Calculated properties

4H polytype of SrCeO₃, stress-free
functional: r²SCAN+rVV10
remark: not checked against measurements; the 4H hexagonal cell is probably only metastable; the 4H hexagonal cell's phonons weren't tested
total energy with respect to the perovskite phase: 611.6 meV per formula unit

ilmenite-type GdScO3, stress-free
functional: HSE06 on r²SCAN+rVV10 geometries
remark: not checked against measurements; the ilmenite-type cell's phonons weren't tested
total energy with respect to the perovskite phase: 286.6 meV per formula unit

4H polytype of CaTiO₃, stress-free
functional: DFT (PBEsol)
remark: not checked against measurements; the 4H hexagonal cell's phonons weren't tested
total energy with respect to the perovskite phase: 413.4 meV per formula unit

ilmenite-structured PbHfO₃, stress-free
functional: DFT (PBEsol)
remark: not checked against measurements; the ilmenite-type cell's phonons weren't tested
total energy with respect to the perovskite phase: 242.9 meV per formula unit

4H polytype of BaTiO₃, stress-free
functional: DFT-LDA
remark: not checked against measurements; the 4H hexagonal cell's phonons weren't tested
total energy with respect to the perovskite phase: 245.5 meV per formula unit

4H polytype of NdLuO₃, stress-free
functional: HSE06 on r²SCAN+rVV10 geometries
remark: not checked against measurements; the 4H hexagonal cell is probably only metastable; the 4H hexagonal cell is partly reconstructed; the 4H hexagonal cell's phonons weren't tested
total energy with respect to the perovskite phase: 514.1 meV per formula unit

defect-pyrochlore polymorph of BaSnO₃, stress-free
functional: r²SCAN+rVV10
remark: not checked against measurements; the defect-pyrochlore cell's phonons weren't tested
total energy with respect to the perovskite phase: 1475.0 meV per formula unit

ilmenite-structured PbZrO₃, stress-free
functional: DFT-LDA
remark: not checked against measurements; the ilmenite-type cell's phonons weren't tested
total energy with respect to the perovskite phase: 282.0 meV per formula unit